First-principles data

Task: estimate the HSEsol result for magnesium ditelluride (space group Pnnm, no. 58).
Answer: calculated least direct gap 1.42 eV, calculated band gap with spin-orbit coupling 1.39 eV, density 5.26 g/cm³ and energy above competing phases 47 meV/atom

Q: What does r2SCAN meta-GGA give for the (0001) surface of KIrO2 (space group P63/mmc) (remark: may be polar)?
A: The surface energy is 1.77 J/m2.

Q: What does r2SCAN meta-GGA give for the (110) surface of Ti2Ni2Sn (space group P4_2/mnm, no. 136) (spin-restricted)?
A: The surface energy is 1.97 J/m2.

Q: What does r2SCAN+rVV10 give for LiBaN (space group P4_2/mmc, no. 131)?
A: The density is 4.31 g/cm³, the energy above competing phases is 54 meV/atom, the cohesive energy is 3.41 eV/atom and the states at Fermi level is 0.05 per eV per atom.

Task: estimate the DFT (PBEsol) result for the (001) surface of Fe3Al4Si (space group P4/mmm, no. 123) (spin-restricted).
Answer: surface energy 1.55 J/m2

Task: estimate the r2SCAN+rVV10 result for CuBe2BS4 (space group Pnma).
Answer: formation energy -0.78 eV/atom

Task: estimate the r2SCAN meta-GGA result for the (211) surface of Mo6IrGe (space group Pm-3, no. 200).
Answer: work function 4.31 eV

Q: What does r2SCAN meta-GGA give for Mn2NiBe (space group P4/nmm) (no spin)?
A: The formation energy is 0.13 eV/atom.

Task: estimate the r2SCAN meta-GGA result for Al3Te5 (space group P-1, no. 2).
Answer: formation energy -0.44 eV/atom

Task: estimate the r2SCAN+rVV10 result for the (001) surface of Zn2SnP2Te (space group I-4m2, no. 119) (remark: may be polar).
Answer: surface energy 1.58 J/m2

Q: What does r2SCAN meta-GGA give for the (211) surface of Sr2Ir (space group Fm-3m, no. 225)?
A: The surface energy is 0.47 J/m2.

Q: What does r2SCAN+U give for barium monoferrite (space group P6_3, no. 173)?
A: The shear modulus is 29 GPa and the Young's modulus is 78 GPa.

Q: What does r2SCAN meta-GGA give for Sn2GeRuS4 (space group P1, no. 1)?
A: The formation energy is -0.47 eV/atom.

Task: estimate the r2SCAN meta-GGA result for NaCuAl2Te4 (space group I-4, no. 82).
Answer: formation energy -0.58 eV/atom

Task: estimate the HSE06 hybrid DFT result for hafnium pyroarsenate (space group P6_3/m, no. 176).
Answer: formation energy -1.98 eV/atom

Task: estimate the r2SCAN meta-GGA result for trigonal lithium niobate.
Answer: bulk modulus 117 GPa
Experimentally, it has a bulk modulus of 112 GPa.

Q: What does DFT (PBEsol) give for Li2AgAu (space group Fm-3m, no. 225)?
A: The calculated band gap is 0.00 eV.

Q: What does DD-r2SCANH with spin-orbit coupling give for germanium disulfide (space group I-42d, no. 122)?
A: The excess of the least direct gap over the band gap by DD-r2SCANH is 0.19 eV.

Q: What does a thermal average over PBEsol's bands (fitted to HSE06's) give for tungsten sulfoselenide (space group P-3m1, no. 164)?
A: The holes' conductivity mass on HSE06's bands is 0.652 mₑ.

Task: estimate the r2SCAN meta-GGA result for the (211) surface of CaLaAg2O4 (space group P4/mmm, no. 123) (remark: perhaps lowered by a distortion).
Answer: surface energy 0.50 J/m2

Q: What does r2SCAN meta-GGA give for ZnBe4Se5 (space group I-4, no. 82) (temperature: 300, grain: 20)?
A: The lattice thermal conductivity along c at 300 K by the Boltzmann equation in r2SCAN is 25.36 W/(m K).

Q: What does r2SCAN with independent particles and r2SCANh's gap give for NdWN3 (space group Pna2_1, no. 33) (gap: own, wavelength: 1550, thickness: 500)?
A: The spread of the onset of absorption between polarisations is 0.13 eV, the absorption coefficient at 1550 nm is 0.00 per μm, the limiting solar efficiency of a film 500 nm thick is 17.1 % and the electronic permittivity by independent particles is 10.54.

Q: What does r2SCAN meta-GGA give for Sc4Ir7Ge6 (space group Im-3m, no. 229)?
A: The bulk modulus is 193 GPa.

Task: estimate the HSE06 with spin-orbit coupling where it matters, at 300 K result for GeSiAs2 (space group R3m).
Answer: density-of-states mass of the holes in HSE06 0.38 mₑ